r²SCAN+rVV10 gives the reaction O-H* + HfCp(NMe2)3 → O-Hf(C5H5)(NMe2)2* + HNMe2 (HfCp(NMe2)3 = (cyclopentadienyl)tris(dimethylamido)hafnium) at a full inhibitor layer of trimethoxy(phenyl)silane (bound by SiPh(OMe)3 + H* → SiC8H11O2* + CH4O; 2.5 per nm²), less one molecule per cell, on amorphous HfO₂ surface with an OH density of 6.7 nm⁻² (in-plane cell area 1.19 nm²) (remark: a surface atom is drawn up, over an unknown barrier; an unconfirmed saddle; one patch of a glass that a learned potential made; the reference layer relaxed to a lower form) a Bader atomic charge of the O atom taking part in the reaction, at the transition state of -1.32 e, a Bader atomic charge of the H atom taking part in the reaction, at the transition state of 0.56 e, a Bader atomic charge of the Hf atom taking part in the reaction, at the transition state of 2.44 e and a Bader atomic charge of the N atom taking part in the reaction, at the transition state of -1.25 e.
r²SCAN+rVV10 predicts that the reaction O-[C3H9Si]* + Mn(iPr-amd)2 → O-Mn(iPr-amd)* + [C3H9Si]iPr-amd (Mn(iPr-amd)2 = bis(N,N'-diisopropylacetamidinato)manganese) at a full inhibitor layer of (dimethylamino)trimethylsilane (bound by SiMe3(NMe2) + H* → SiC3H9* + C2H7N; 2.8 per nm²) on amorphous SiO2 with 4.1 OH per nm² (1.45 nm² cell) (remark: an unconfirmed saddle; one patch of a glass that a learned potential made; the slab has a lower form) has a Bader atomic charge of the O atom taking part in the reaction, at the transition state of -1.67 e, a Bader atomic charge of the Si atom taking part in the reaction, at the transition state of 2.95 e, a Bader atomic charge of the Mn atom taking part in the reaction, at the transition state of 1.44 e and a Bader atomic charge of the N atom taking part in the reaction, at the transition state of -1.28 e.